First-principles data

At the TPSS level, RhPdNb6 in Pm-3, cubic (remark: doubtful: it includes the strain energy of another functional's geometry) shows a formation energy referenced to the Pm-3n phases of Nb3Rh and Nb3Pd of -0.029 meV atom⁻¹.